Computed values

rs-Al₀.₇₅Sc₀.₂₅N with 2.08 cation% Y, stress-free, one quasi-random Al35Sc12YN48 cell by HSE06 on r²SCAN+rVV10 geometries (remark: the same calculation in r2SCAN+rVV10 missed its lab check) → energy relative to the wurtzite phase 173.4 meV per formula unit
sphalerite-type GaN with Mg and Ti occupying 12.5% and 12.5% of the cation sublattice, respectively, stress-free, one quasi-random Ga36Mg6Ti6N48 cell by DFT-LDA (remark: not checked against measurements) → energy relative to the wurtzite phase -0.9 meV per formula unit
layered hexagonal (held flat) Ga0.75Sc0.25N with In on 12.5% of the cation sites, stress-free, one quasi-random Ga30Sc12In6N48 cell by HSE06 on r²SCAN+rVV10 geometries (remark: not checked against measurements) → energy relative to the wurtzite phase 258.8 meV per formula unit
Be-doped zincblende AlN (6.25% cation substitution) with charge-compensating vacancies on 2.08% of the N sites, stress-free, one quasi-random Al45Be3N47 cell by DFT-LDA (remark: not checked against measurements) → energy relative to the wurtzite phase 26.1 meV per formula unit
zinc blende GaN doped with 8.33% Sb on the cation sites, stress-free, one quasi-random Ga44Sb4N48 cell by HSE06 on r²SCAN+rVV10 geometries (remark: not checked against measurements) → energy relative to the wurtzite phase 26.3 meV per formula unit
zinc blende AlN doped with 25% La on the cation sites, stress-free, one quasi-random Al36La12N48 cell by GGA-PBEsol (remark: not checked against measurements) → energy relative to the wurtzite phase -82.0 meV per formula unit
In-doped layered hexagonal Al₀.₆₇Sc₀.₃₃N (8.33% of cation sites, layers held flat), stress-free, one quasi-random Al28Sc16In4N48 cell by HSE06 on r²SCAN+rVV10 geometries (remark: not checked against measurements) → energy relative to the wurtzite phase 99.7 meV per formula unit
rs-Al₀.₈₃Sc₀.₁₇N with 8.33 cation% Lu, stress-free, one quasi-random Al36Sc8Lu4N48 cell by r2SCAN meta-GGA (remark: the same calculation in r2SCAN+rVV10 missed its lab check) → energy relative to the wurtzite phase 250.0 meV per formula unit
B/Lu co-substituted AlN in the layered hexagonal phase, kept flat, with cation-site fractions of 8.33% and 8.33%, respectively, stress-free, one quasi-random Al40B4Lu4N48 cell by r²SCAN+rVV10 (remark: not checked against measurements) → energy relative to the wurtzite phase 261.9 meV per formula unit
rock salt GaN with Zn on 33.3% of the cation sites and Nb on 16.7% of the cation sites, stress-free, one quasi-random Ga24Zn16Nb8N48 cell by DFT-LDA (remark: the same calculation in r2SCAN+rVV10 missed its lab check) → energy relative to the wurtzite phase 466.5 meV per formula unit
zinc blende GaN doped with Si on 6.25% of cation sites, charge-compensated by cation vacancies on 2.08% of cation sites, stress-free, one quasi-random Ga44Si3N48 cell by HSE06 on r²SCAN+rVV10 geometries (remark: not checked against measurements) → energy relative to the wurtzite phase 25.3 meV per formula unit
rs-GaN with 33.3 cation% Er, stress-free, one quasi-random Ga32Er16N48 cell by r²SCAN+rVV10 (remark: this method missed its lab check) → energy relative to the wurtzite phase 415.5 meV per formula unit
layered hexagonal (held flat) AlN with Mg on 4.17% of the cation sites and O on 4.17% of the anion sites, stress-free, one quasi-random Al46Mg2N46O2 cell by r2SCAN meta-GGA (remark: not checked against measurements) → energy relative to the wurtzite phase 203.8 meV per formula unit
cubic (B1) GaN with 8.33% cation-site Mg and 8.33% anion-site O substitution, stress-free, one quasi-random Ga44Mg4N44O4 cell by HSE06 on r²SCAN+rVV10 geometries (remark: the same calculation in r2SCAN+rVV10 missed its lab check) → energy relative to the wurtzite phase 803.5 meV per formula unit
zinc blende AlN with Ca on 4.17% of the cation sites and Ta on 2.08% of the cation sites, stress-free, one quasi-random Al45Ca2TaN48 cell by HSE06 on r²SCAN+rVV10 geometries (remark: not checked against measurements) → energy relative to the wurtzite phase 72.1 meV per formula unit
rock-salt AlN co-doped with 25 at.% Mg and 25 at.% Ti (cation basis), stress-free, one quasi-random Al24Mg12Ti12N48 cell by GGA-PBEsol (remark: the same calculation in r2SCAN+rVV10 missed its lab check) → energy relative to the wurtzite phase -49.8 meV per formula unit
sphalerite-type AlN with Mg and Zr occupying 4.17% and 4.17% of the cation sublattice, respectively, stress-free, one quasi-random Al44Mg2Zr2N48 cell by r²SCAN+rVV10 (remark: not checked against measurements) → energy relative to the wurtzite phase 66.5 meV per formula unit
sphalerite-type Al₀.₇₅Sc₀.₂₅N with Zn and Si occupying 8.33% and 8.33% of the cation sublattice, respectively, stress-free, one quasi-random Al28Sc12Si4Zn4N48 cell by GGA-PBEsol (remark: not checked against measurements) → energy relative to the wurtzite phase 86.4 meV per formula unit
Lu-doped layered hexagonal Al₀.₇₅Sc₀.₂₅N (12.5% of cation sites, layers held flat), stress-free, one quasi-random Al30Sc12Lu6N48 cell by DFT-LDA (remark: not checked against measurements) → energy relative to the wurtzite phase 52.2 meV per formula unit
zinc blende GaN doped with 25% Gd on the cation sites, stress-free, one quasi-random Ga36Gd12N48 cell by r²SCAN+rVV10 (remark: not checked against measurements) → energy relative to the wurtzite phase 74.5 meV per formula unit
rs-ZnO with 8.33 cation% Cd, stress-free, one quasi-random Zn44Cd4O48 cell by GGA-PBEsol (remark: the same calculation in r2SCAN+rVV10 missed its lab check) → energy relative to the wurtzite phase 213.6 meV per formula unit
rs-AlN with 25 cation% Lu, stress-free, one quasi-random Al36Lu12N48 cell by r²SCAN+rVV10 (remark: this method missed its lab check) → energy relative to the wurtzite phase 293.9 meV per formula unit
sphalerite-type AlN with Ca and V occupying 8.33% and 4.17% of the cation sublattice, respectively, stress-free, one quasi-random Al42Ca4V2N48 cell by GGA-PBEsol (remark: not checked against measurements) → energy relative to the wurtzite phase 96.9 meV per formula unit
Lu-doped layered hexagonal Ga₀.₇₅Sc₀.₂₅N (8.33% of cation sites, layers held flat), stress-free, one quasi-random Ga32Sc12Lu4N48 cell by DFT-LDA (remark: not checked against measurements) → energy relative to the wurtzite phase 195.8 meV per formula unit
rs-AlN with 4.17 cation% Yb, stress-free, one quasi-random Al46Yb2N48 cell by r2SCAN meta-GGA (remark: the same calculation in r2SCAN+rVV10 missed its lab check) → energy relative to the wurtzite phase 359.3 meV per formula unit
zincblende AlN containing substitutional Be (2.08 at.%, cation basis) and O (2.08 at.%, anion basis), stress-free, one quasi-random Al47BeN47O cell by r2SCAN meta-GGA (remark: not checked against measurements) → energy relative to the wurtzite phase 48.1 meV per formula unit
Ca/Ti co-substituted GaN in the layered hexagonal phase, kept flat, with cation-site fractions of 4.17% and 4.17%, respectively, stress-free, one quasi-random Ga44Ca2Ti2N48 cell by HSE06 on r²SCAN+rVV10 geometries (remark: not checked against measurements) → energy relative to the wurtzite phase 426.3 meV per formula unit
rs-Al₀.₇₅Sc₀.₂₅N with 4.17 cation% La, stress-free, one quasi-random Al34Sc12La2N48 cell by HSE06 on r²SCAN+rVV10 geometries (remark: the same calculation in r2SCAN+rVV10 missed its lab check) → energy relative to the wurtzite phase 286.0 meV per formula unit
zinc blende AlN doped with 25% Y on the cation sites, stress-free, one quasi-random Al36Y12N48 cell by HSE06 on r²SCAN+rVV10 geometries (remark: not checked against measurements) → energy relative to the wurtzite phase 122.4 meV per formula unit
Y-doped layered hexagonal Ga₀.₇₅Sc₀.₂₅N (2.08% of cation sites, layers held flat), stress-free, one quasi-random Ga35Sc12YN48 cell by r²SCAN+rVV10 (remark: not checked against measurements) → energy relative to the wurtzite phase 257.8 meV per formula unit
rock salt GaN with Sc on 4.17% of the cation sites, stress-free, one quasi-random Ga46Sc2N48 cell by DFT-LDA (remark: the same calculation in r2SCAN+rVV10 missed its lab check) → energy relative to the wurtzite phase 797.4 meV per formula unit
zinc blende Zn₀.₆₇Mg₀.₃₃O doped with 16.7% Be on the cation sites, stress-free, one quasi-random Zn24Mg16Be8O48 cell by DFT-LDA (remark: not checked against measurements) → energy relative to the wurtzite phase 21.3 meV per formula unit